First-principles data

Calculations on intermetallic Ag₂Al [Fm-3m] with r2SCAN-L yield a density of states within about 0.2 eV of the Fermi level of 0.408 states/eV per atom and a mean Fermi velocity of 11.48 10⁵ m/s.